[PBEsol] ordered Na0.5Li0.5YTe2 (space group Cm): mean electron mass = 0.39 electron masses
[LDA] ordered Hf0.25Ti0.75Si2 (space group C222): density of states within about 0.4 eV of the Fermi level = 0.338 states/eV per atom